Simulation summary

LDA+U gives Sc2VPO8 in I-4m2 (remark: doubtful: it includes the strain energy of another functional's geometry) an energy of mixing ΔE_mix (reference states: ScVO4 and ScPO4, both in space group I41/amd) of 3.947 meV/atom.